DFT results

- InB3As4 (P-43m, cubic): PET-MAD-S 1.6 (machine-learned potential) minimum optical phonon frequency ω_min at the Γ point (imaginary modes negative) 102.7 cm-1
- wurtzite aluminum antimonide: DFT-PBE minimum optical phonon frequency ω_min at the Γ point (imaginary modes negative) 47.70 cm-1